According to r²SCAN+rVV10, a SrInSiH(0001) slab in #164 has a surface formation energy of 0.65 J/m².